Computed values

Zr2CoNi2PdGe3 (Amm2, orthorhombic) / r²SCAN / mass per unit volume 8.564 g/cc / mean nearest-neighbor separation 2.494 angstrom / cell length a 3.954 angstrom / lattice parameter b 10.06 angstrom / unit cell dimension c 6.660 angstrom / mean Pd–neighbor distance (10 nearest neighbors) 2.728 angstrom
Co4Cu5AgAl4 (P-1, triclinic) / r²SCAN / mass per unit volume 7.559 g/cc / mean nearest-neighbor separation 2.436 angstrom / cell length a 4.603 angstrom / lattice parameter b 5.597 angstrom / unit cell dimension c 7.434 angstrom / mean Ag–neighbor distance (12 nearest neighbors) 2.674 angstrom
Mg3RuPd2In3 (P-62m, hexagonal) / r²SCAN / mass per unit volume 7.285 g/cc / mean nearest-neighbor separation 2.781 angstrom / cell length a 7.635 angstrom / unit cell dimension c 3.302 angstrom / mean In–neighbor distance (4 nearest neighbors) 2.737 angstrom
MgBe3Te4 (P-43m, cubic) / r²SCAN / mass per unit volume 4.597 g/cc / mean nearest-neighbor separation 2.522 angstrom / cell length a 5.876 angstrom / mean Be–neighbor distance (4 nearest neighbors) 2.497 angstrom / mean Mg–neighbor distance (4 nearest neighbors) 2.701 angstrom
WPt2Si3 (Pmc21, orthorhombic) / r²SCAN / mass per unit volume 12.34 g/cc / mean nearest-neighbor separation 2.439 angstrom / cell length a 3.503 angstrom / lattice parameter b 9.191 angstrom / unit cell dimension c 5.502 angstrom / mean W–neighbor distance (10 nearest neighbors) 2.672 angstrom
TiNi3Al6 (Amm2, orthorhombic) / r²SCAN / mass per unit volume 4.750 g/cc / mean nearest-neighbor separation 2.506 angstrom / cell length a 3.960 angstrom / lattice parameter b 3.971 angstrom / unit cell dimension c 17.16 angstrom / mean Ti–neighbor distance (12 nearest neighbors) 2.710 angstrom
Ru3IrS8 (R-3, rhombohedral) / r²SCAN / mass per unit volume 6.951 g/cc / mean nearest-neighbor separation 2.323 angstrom / cell length a 7.990 angstrom / unit cell dimension c 9.747 angstrom / mean Ir–neighbor distance (6 nearest neighbors) 2.368 angstrom / mean Ru–neighbor distance (6 nearest neighbors) 2.346 angstrom
Ba2La6Te3S5 (Imm2, orthorhombic) / GGA-PBEsol / mass per unit volume 5.862 g/cc / mean nearest-neighbor separation 2.990 angstrom / cell length a 8.691 angstrom / lattice parameter b 12.28 angstrom / unit cell dimension c 8.763 angstrom / mean Te–neighbor distance (6 nearest neighbors) 3.129 angstrom
BaEu3Ti4O10 (I4/mmm, tetragonal) / GGA-PBEsol / mass per unit volume 6.725 g/cc / mean nearest-neighbor separation 2.101 angstrom / cell length a 5.531 angstrom / unit cell dimension c 15.25 angstrom / mean Ba–neighbor distance (8 nearest neighbors) 2.709 angstrom / mean Eu–neighbor distance (8 nearest neighbors) 2.689 angstrom
Ta4Pt4SiGe3 (Cm, monoclinic) / r²SCAN / mass per unit volume 15.15 g/cc / mean nearest-neighbor separation 2.544 angstrom / cell length a 8.464 angstrom / lattice parameter b 7.031 angstrom / unit cell dimension c 7.097 angstrom / conventional unit cell angle β 114.7 °
Sn3S5Se (Cm, monoclinic) / HSE06+D3 / mass per unit volume 4.578 g/cc / mean nearest-neighbor separation 2.568 angstrom / cell length a 13.86 angstrom / lattice parameter b 3.677 angstrom / unit cell dimension c 8.853 angstrom / conventional unit cell angle β 106.7 °
BaSr3CaZn (I4/mmm, tetragonal) / r²SCAN / mass per unit volume 3.036 g/cc / mean nearest-neighbor separation 3.772 angstrom / cell length a 5.794 angstrom / unit cell dimension c 32.96 angstrom / mean Ba–neighbor distance (5 nearest neighbors) 3.535 angstrom / mean Sr–neighbor distance (5 nearest neighbors) 3.902 angstrom
CdHg3Te4 (Amm2) / GGA-PBEsol / mass per unit volume 6.955 g/cc / mean nearest-neighbor separation 2.794 angstrom / cell length a 4.604 angstrom / lattice parameter b 11.30 angstrom / unit cell dimension c 11.24 angstrom / mean Cd–neighbor distance (4 nearest neighbors) 2.824 angstrom
Ga4Se3S (Cm, monoclinic) / r²SCAN+D3(BJ) / mass per unit volume 4.808 g/cc / mean nearest-neighbor separation 2.405 angstrom / cell length a 32.41 angstrom / lattice parameter b 3.709 angstrom / unit cell dimension c 6.422 angstrom / conventional unit cell angle β 101.4 °
Pt2Co3Rh5Ni6 (Fmm2, orthorhombic) / r²SCAN / mass per unit volume 11.92 g/cc / mean nearest-neighbor separation 2.513 angstrom / cell length a 5.239 angstrom / lattice parameter b 7.306 angstrom / unit cell dimension c 20.87 angstrom / mean Co–neighbor distance (12 nearest neighbors) 2.610 angstrom
PdSnTe4 (P21/c) / GGA-PBEsol / mass per unit volume 7.176 g/cc / mean nearest-neighbor separation 2.774 angstrom / cell length a 7.257 angstrom / lattice parameter b 6.786 angstrom / unit cell dimension c 6.923 angstrom / conventional unit cell angle β 93.06 °
VCr3Al5 (Imm2, orthorhombic) / GGA-PBEsol / mass per unit volume 4.609 g/cc / mean nearest-neighbor separation 2.478 angstrom / cell length a 3.881 angstrom / lattice parameter b 7.933 angstrom / unit cell dimension c 8.001 angstrom / mean V–neighbor distance (12 nearest neighbors) 2.758 angstrom
Cs4Co2SeS3F2 (Cm, monoclinic) / HSE / mass per unit volume 5.262 g/cc / mean nearest-neighbor separation 2.637 angstrom / cell length a 23.77 angstrom / lattice parameter b 3.705 angstrom / unit cell dimension c 6.415 angstrom / conventional unit cell angle β 105.5 °
NbMo3W2CN5 (Pm) / r²SCAN / mass per unit volume 11.18 g/cc / mean nearest-neighbor separation 2.166 angstrom / cell length a 5.004 angstrom / lattice parameter b 2.889 angstrom / unit cell dimension c 8.534 angstrom / conventional unit cell angle β 90.12 °
V3Te2Se4 (Cm) / r²SCAN+D3(BJ) / mass per unit volume 6.282 g/cc / mean nearest-neighbor separation 2.470 angstrom / cell length a 13.79 angstrom / lattice parameter b 3.398 angstrom / unit cell dimension c 8.772 angstrom / conventional unit cell angle β 111.3 °
stannite-type Zn2CuGaSe4 / GGA-PBEsol / mass per unit volume 5.466 g/cc / mean nearest-neighbor separation 2.410 angstrom / cell length a 5.615 angstrom / unit cell dimension c 11.18 angstrom / mean Zn–neighbor distance (4 nearest neighbors) 2.440 angstrom
K2CuAgHf2S6 (Amm2) / HSE / mass per unit volume 4.972 g/cc / mean nearest-neighbor separation 2.541 angstrom / cell length a 9.902 angstrom / lattice parameter b 3.758 angstrom / unit cell dimension c 14.34 angstrom / mean Cu–neighbor distance (4 nearest neighbors) 2.312 angstrom
CsKNa10As4 (C2/m) / GGA-PBEsol / mass per unit volume 2.306 g/cc / mean nearest-neighbor separation 3.014 angstrom / cell length a 12.42 angstrom / lattice parameter b 8.931 angstrom / unit cell dimension c 9.933 angstrom / conventional unit cell angle β 113.5 °
Ba3HfZrO7 (Cmcm, orthorhombic) / r²SCAN / mass per unit volume 6.907 g/cc / mean nearest-neighbor separation 2.251 angstrom / cell length a 5.915 angstrom / lattice parameter b 21.82 angstrom / unit cell dimension c 5.915 angstrom / mean Hf–neighbor distance (6 nearest neighbors) 2.082 angstrom
In5ScN6 (Pmm2, orthorhombic) / HSE / mass per unit volume 6.353 g/cc / mean nearest-neighbor separation 2.138 angstrom / cell length a 3.518 angstrom / lattice parameter b 10.53 angstrom / unit cell dimension c 4.959 angstrom / mean In–neighbor distance (4 nearest neighbors) 2.160 angstrom
NiTl6 (P4/mmm, tetragonal) / r²SCAN / mass per unit volume 11.39 g/cc / mean nearest-neighbor separation 2.943 angstrom / mean Ni–neighbor distance (8 nearest neighbors) 2.809 angstrom
Ta3NbCo12 (Im-3m) / r²SCAN / mass per unit volume 11.93 g/cc / mean nearest-neighbor separation 2.545 angstrom / cell length a 7.203 angstrom / mean Ta–neighbor distance (12 nearest neighbors) 2.547 angstrom / mean Nb–neighbor distance (12 nearest neighbors) 2.545 angstrom
MoRu3Ge4 (R3, rhombohedral) / r²SCAN / mass per unit volume 9.831 g/cc / mean nearest-neighbor separation 2.452 angstrom / cell length a 6.910 angstrom / unit cell dimension c 8.451 angstrom / mean Ru–neighbor distance (13 nearest neighbors) 2.794 angstrom / mean Mo–neighbor distance (13 nearest neighbors) 2.794 angstrom
Y3WHf3N8 (R-3m, rhombohedral) / r²SCAN / mass per unit volume 9.283 g/cc / mean nearest-neighbor separation 2.208 angstrom / cell length a 6.433 angstrom / unit cell dimension c 16.44 angstrom / mean Y–neighbor distance (6 nearest neighbors) 2.401 angstrom
HfAu5Zn4 (P4/mmm, tetragonal) / r²SCAN / mass per unit volume 14.49 g/cc / mean nearest-neighbor separation 2.750 angstrom / mean Hf–neighbor distance (14 nearest neighbors) 3.061 angstrom
Ge2ZrSnS2Se6 (P1) / r²SCAN+rVV10 / mass per unit volume 5.037 g/cc / mean nearest-neighbor separation 2.469 angstrom / cell length a 7.117 angstrom / lattice parameter b 7.279 angstrom / unit cell dimension c 7.388 angstrom / mean Sn–neighbor distance (6 nearest neighbors) 2.681 angstrom
BaSr3La2O6 (C2) / r²SCAN / mass per unit volume 6.051 g/cc / mean nearest-neighbor separation 2.519 angstrom / cell length a 6.383 angstrom / lattice parameter b 11.07 angstrom / unit cell dimension c 6.373 angstrom / conventional unit cell angle β 109.4 °